monoclinic gallium(III) oxide, defect pair of a substitutional C impurity at the O site and a substitutional Mg impurity at the Ga site (CO–MgGa), charge 0, spin 1/2, on the O site with 3 Ga at a mean 1.91 Å and the Ga site with 6 O at a mean 2.00 Å, about C1 symmetry, nucleus: Ga with 6 O at 1.89 to 2.09 Å, 4.47 Å from the atom with the most spin by DD-PBE0 on HSE06 geometries (remark: the isotropic part lacks core polarization) → gallium-69 contact hyperfine constant 17.5 MHz, ⁶⁹Ga anisotropic hyperfine parameter b (A∥ = a + 2b) 1.17 MHz
gallium(III) nitride, defect pair of a substitutional Ca impurity at the Ga site and a vacancy on the N sublattice (CaGa–VN), charge +1, spin 1/2, about Cs symmetry, nucleus: Ga with 4 N at 1.93 to 2.03 Å, 6.27 Å from the atom with the most spin by HSE06 (remark: rough, as it's sensitive to the k-mesh; the isotropic part lacks core polarization) → gallium-69 contact hyperfine constant 12.6 MHz, ⁶⁹Ga anisotropic hyperfine parameter b (A∥ = a + 2b) 0.99 MHz
zinc-blende GaP [F-43m], O on P's site next to a vacancy of Ga, charge 0, spin 1, about C3v symmetry, nucleus: Ga with 4 P at 2.36 to 2.39 Å, 2.36 Å from the atom with the most spin, mean of 6 alike by HSE06 (remark: the isotropic part lacks core polarization) → gallium-69 contact hyperfine constant -9.14 MHz, ⁶⁹Ga anisotropic hyperfine parameter b (A∥ = a + 2b) 3.37 MHz
gallium(III) arsenide, substitutional Cr impurity at the Ga site (CrGa), charge -1, spin 2, about Cs symmetry, nucleus: Ga with 4 As at 2.41 to 2.46 Å, 4.07 Å from the atom with the most spin, mean of 2 alike by DD-PBE0 on HSE06 geometries (remark: the isotropic part lacks core polarization) → gallium-69 contact hyperfine constant 30.1 MHz, ⁶⁹Ga anisotropic hyperfine parameter b (A∥ = a + 2b) 0.68 MHz